Calculated properties

Task: estimate the HSE06 hybrid DFT result for Mg8Se2S13 in R3.
Answer: heat of formation -1.02 eV per atom